DFT results

* wurtzite AlN (space group P63mc), Ge on Al's site next to interstitial N, charge +1, spin 1/2, about Cs symmetry, nucleus: Al with 4 N at 1.84 to 1.88 Å, 2.54 Å from the atom with the most spin, mean of 2 alike: HSE06 (remark: the isotropic part lacks core polarization) principal ²⁷Al hyperfine value (smallest in size) 46.7 MHz, principal ²⁷Al hyperfine value (middle in size) 47.2 MHz, principal ²⁷Al hyperfine value (largest in size) 72.2 MHz